Simulation summary

r2SCAN run on diffusion of the interstitial O along the coincidence interface of Si-terminated CoSi2(111) with β-Si3N4(0001), matched at 4:1 surface cells, rotated by 0°, Si3N4 strained by -1.2% and -1.2% (remark: this method missed its lab check; an idealized interface; depends on the coverage, as the cell is narrow) finished: defect formation energy at the boundary minus that of the same defect in bulk CoSi2 = -2.37 eV
RPBE run on diffusion of the interstitial H along the coincidence interface of Si-terminated CoSi2(111) with Ta-terminated WC-type TaN(0001), matched at 7:12 surface cells, rotated by 10.9°, TaN strained by -2.2% and -2.2% (remark: the same calculation in r2SCAN missed its lab check; an idealized interface) finished: defect formation energy at the boundary minus that of the same defect in bulk CoSi2 = -1.19 eV